Simulation summary

[HSE06 on r2SCAN geometries] a-InGaZnO4 obtained at a quenching rate of 270 K ps⁻¹, O atom (bonded to 2 In, 1 Ga and 1 Zn at 1.86 to 2.30 Å), pristine, quenched model 1 (remark: such values missed their lab check; a learned potential made the glass): quadrupole coupling C_Q of ¹⁷O = -2.13 MHz